DFT results

* ordered ZrSe1.2Te0.8 [No. 164], (0001) in-plane biaxial strain of +0.5%: LDA density of states within about 0.4 eV of the Fermi level 0.286 states/eV per atom
* ordered BaFe2P1.5Sb0.5 [No. 38]: PBE lattice constant a 5.549 Å, lattice constant b 5.535 Å, lattice constant c 12.65 Å
* MgCu2SiSSe3 [No. 8], (001) in-plane biaxial strain of -0.8%: DD-r2SCANH computed band gap 2.50 eV
* carbon dioxide phase III: rVV10 energy of formation -1.44 eV per atom
* TlH2N [No. 11], (001) in-plane biaxial strain of +1.5%: r2SCAN-L (remark: doubtful: a label or description may not fit the structure that was computed) mean electron mass 0.36 electron masses
* ordered In0.5Al0.5Te [No. 122]: r²SCAN mean electron mass 0.36 electron masses
* MnFe5 [No. 38]: PBEsol volume 9.9 Å³ per atom
* Cr8Co [No. 139], -1.2% axial strain in the [100] direction: r²SCAN (remark: doubtful) volume 11.3 Å³ per atom
* SbGaCl6 [R-3]: r²SCAN elastic constant C33 63.40 GPa, elastic constant C44 28.45 GPa, Poisson's ratio (Hill average) 0.233, longitudinal speed of sound in a polycrystal 4.042 km/s, transverse speed of sound in a polycrystal 2.384 km/s, elastic Debye temperature 271.2 K
* CoIr3 [No. 221]: PBEsol+SOC density of states within about 0.2 eV of the Fermi level 1.358 states/eV per atom
* AgNiS2 [P63/mmc], +2.25% biaxial strain in the (0001) plane: PET-OMat-S (machine-learned potential) volume 18.5 Å³ per atom
* PbHgTe2 [C2/m]: MACE-MPA-0 (machine-learned potential) bulk modulus 36 GPa
* Y2Fe2In [No. 65]: HSE06 lowest optical phonon at the zone centre (negative if imaginary) 101.8 cm⁻¹
* spinel cadmium thiochromite: r²SCAN (remark: doubtful: it includes the strain energy of another functional's geometry) energy of formation -0.99 eV per atom
* BaSrHgP2 [No. 36]: PBE0 computed smallest direct gap 1.608 eV
* Sr3Al3Si2VO14 [No. 150]: DD-r2SCANH computed band gap 4.71 eV
* ordered Ba0.5Sr0.5O2 [No. 12]: TASK reflectance at 589 nm 7.349 %, refractive index at 589 nm 1.744, extinction coefficient at 589 nm 0.000, refractive index at 193 nm 1.910, extinction coefficient at 193 nm 0.072
* CBrN [I4mm], at 4 GPa: PET-OMAD-S+D3(BJ) (machine-learned potential) lowest optical phonon at the zone centre (negative if imaginary) 188.5 cm⁻¹
* Cr2NiAg [P4/mmm], on the lattice of Cr2NiCu: PBEsol mean distance to the nearest neighbour 2.417 Å, mean distance from the Ag site to its 12 nearest neighbours 2.513 Å
* C20H13Br2N [No. 2]: r2SCAN+D4 (remark: doubtful: it includes the strain energy of another functional's geometry) energy of formation -0.02 eV per atom
* NbMoS4 [No. 160]: rev-vdW-DF2 density of states within about 0.2 eV of the Fermi level 0.450 states/eV per atom
* ordered Al0.75Ga0.25PS3Se [No. 1], (001) in-plane biaxial strain of -1%: PBEsol mean electron mass 0.66 electron masses
* BaEuAg2Cu2Ge4 [No. 21], +2% uniaxial deformation along [001], cell otherwise fixed: CHGNet 0.3.0 (machine-learned potential) energy relative to the unstrained cell 1.609 meV/atom, uniaxial stress, positive in tension 1.171 GPa
* MoIr3Pt4 [No. 139]: PET-OMat-S (machine-learned potential) shear modulus (Hill average) 118.1 GPa, Young's modulus (Hill average) 310.6 GPa, elastic constant C11 423.7 GPa, elastic constant C12 201.3 GPa, elastic constant C13 228.3 GPa, elastic constant C33 354.3 GPa